## single Cr atom on freestanding monolayer 1H-MoTe2 with a V_Mo defect
HSE06+rVV10 on r²SCAN+rVV10 geometries results
remark: not checked against measurements; a trap on the path costs more to leave; leaving the opening costs more
barrier to pass through the sheet from where it lands: 0.11 eV

## gaseous YHCl2, name: dichlorohydridoyttrium
binary-encounter-Bethe (BEB) theory on Hartree-Fock orbitals with an ωB97M-V threshold results
remark: not checked against measurements; Hartree-Fock's electronic state may differ from DFT's
electron-impact ionization rate coefficient (Maxwellian electrons, kT = 2 eV): 2.7e-16 m³/s
electron-impact ionization rate coefficient (Maxwellian electrons, kT = 3 eV): 2.4e-15 m³/s
electron-impact ionization rate coefficient (Maxwellian electrons, kT = 5 eV): 1.7e-14 m³/s
electron-impact ionization rate coefficient (Maxwellian electrons, kT = 10 eV): 8.3e-14 m³/s

## reaction cyclo[CH(SiI2)CHCHCHCH]* → cyclo[CH(SiI)CHCHCHCH]* + I* on Si-terminated hexagonal MoSi2(10-11)
RPBE//rev-vdW-DF2 results
remark: not checked against measurements; the surface itself rearranges
reaction energy (each species adsorbed separately): -1.17 eV

## tetragonal zirconium oxide, P_O center, dopant-favourable growth limit, (Δμ_P, Δμ_O) = (-0.14, -4.09) eV with respect to the elements
r²SCAN with HSE06 band edges results
remark: an unsure finite-size correction; not checked against measurements
formation energy with Fermi level at valence band top (charge +7): -20.86 eV
formation energy with Fermi level at valence band top (charge +5): -13.44 eV
formation energy with Fermi level in mid gap: -0.88 eV

## 4H-carborundum, Si_i center, total magnetic moment 1 μB for q = +1 and 0 μB for q = 0
DD-r²SCAN + one-dimensional multiphonon theory with HSE06 coupling results
remark: a lower state was found; one charge is never the lowest (negative U); other routes probably dominate; such values missed their lab check badly, and real capture can be far faster
direct multiphonon capture cross-section at 300 K (electron capture at charge +1): 4.5e-19 cm²

## Pca2₁ HfO2 with 18.8% Er on cation sites, compensated by vacancies on 4.69% of O sites, zero pressure, one Hf26Er6O61 SQS
HSE06 on r²SCAN+rVV10 geometries results
remark: not checked against measurements; the polar phase is strongly distorted; 4f levels left out
calculated band gap (counting any defect levels): 5.56 eV

## B in place of one Cu atom 2.1 Å below the Cu(111) surface
rev-vdW-DF2 results
height of B above the clean surface's top atoms: -2.47 Å
displacement of B from the lattice site: 0.55 Å
distance from B to the nearest Cu: 2.17 Å
Bader charge of B: -0.23 e
largest displacement of a host atom: 0.54 Å

## SiO2 on (001) silicon, Si dangling bond (backed by three Si, a centre of the Pb family) near the interface, 0.9 Å into the Si from interface 1, total charge +1, reaction: Si-H + H in a bond of the channel → bare Si + H2
HISS results
remark: one path at one site in one model; the H2 is bound to the site; may include a change elsewhere in the stack; the same calculation in HSE06 missed its lab check
energy of the initial state relative to the neutral dangling bond alone, H2 in the gas and a hole at the valence edge of Si: -0.96 eV
energy of the transition state relative to the neutral dangling bond alone, H2 in the gas and a hole at the valence edge of Si: 0.60 eV
energy of the final state relative to the neutral dangling bond alone, H2 in the gas and a hole at the valence edge of Si: 0.00 eV

## amorphous InGaZnO_x (In/Ga/Zn molar ratio 4/1/1), In atom (bonded to 6 O; 3.38 Å from the defect) at interstitial H (charge -1; as a hydroxyl; nearest metals In at 2.4 Å, In at 2.5 Å, In at 2.8 Å, In at 2.9 Å and In at 2.9 Å)
LAK on r²SCAN geometries results
remark: such values missed their lab check, which had only other elements; a learned potential made the glass; it may ionize in a larger cell; metals trap two of the electrons, and in HSE06 such forms are almost never as stable as charge +1; includes a lasting rearrangement of the glass; the sign means little, as η is near 1
quadrupole coupling C_Q of ¹¹⁵In: 147 MHz

## amorphous Si3N4 with surface densities of 4.3 NH2 and 4.3 NH per nm², reaction B2H6 → B2H6* (in which its B-H bond parts), A = 1.16 nm² per cell
HSE06-D3(BJ)//r²SCAN+rVV10 results
remark: r2SCAN+rVV10 missed its lab check on barriers; its edge-sharing tetrahedra may be unusually reactive; one patch of a glass that a learned potential made; the slab has a lower form
activation barrier (from the adsorbed state): 0.12 eV
transition-state energy (relative to the separated reactants): -0.33 eV

## gaseous InMe(AsH3), name: (arsine)(methyl)indium
ωB97M-V without VV10//ωB97X-D3(BJ) results
remark: not checked against measurements
mean static electronic polarizability: 15.5 Å³

## the reaction SiHI3* → SiI3* + H* on Co/Si-terminated CoSi(100)
RPBE//rev-vdW-DF2 results
remark: not checked against measurements; an adsorbate has partly split
reaction energy (each species adsorbed separately): -0.24 eV

## cubic Al (aluminium) (Fm-3m), freestanding (111) thin film (t = 0.69 nm), number of atomic layers N = 3
PBEsol on rescaled r²SCAN geometries results
remark: this method missed its lab check on elements' work functions
work function: 3.91 eV

## amorphous In-Ga-Zn oxide (In:Ga:Zn = 2:1:2), In atom (bonded to 5 O; 3.27 Å from the defect) at an O vacancy holding one H (charge +1; as H on metal; the missing O was bonded to 3 In; nearest metals In at 2.1 Å, In at 2.1 Å, In at 2.6 Å, In at 3.3 Å and Zn at 3.5 Å)
r2SCAN meta-GGA results
remark: such values missed their lab check, which had only other elements; a learned potential made the glass
quadrupole coupling C_Q of ¹¹⁵In: 176 MHz
field-gradient asymmetry η: 0.38

## amorphous InGaZnO_x (In/Ga/Zn molar ratio 3/1/1), In atom (bonded to 5 O at 2.06 to 2.38 Å), quenched, defect-free, sample ID 4
HSE06 on r²SCAN geometries results
remark: such values missed their lab check, which had only other elements; a learned potential made the glass
quadrupole coupling C_Q of ¹¹⁵In: 165 MHz

## the Al vacancy on Al/Rh-terminated CsCl-type RhAl(110), ideal cut
r²SCAN + transition-state theory with r²SCAN vibrations results
remark: this method missed its lab check on pure metals' adatoms; a lower path may exist
log10 of the defect's own diffusion coefficient in cm²/s at 300 °C (across [001]): -21.3
log10 of the surface mass-transport diffusivity δD in cm³/s at 100 °C (across [001], stoichiometric crystal): -64.3
log10 of the surface mass-transport diffusivity δD in cm³/s at 300 °C (across [001], stoichiometric crystal): -45.0
log10 of the surface mass-transport diffusivity δD in cm³/s at 400 °C (across [001], stoichiometric crystal): -39.6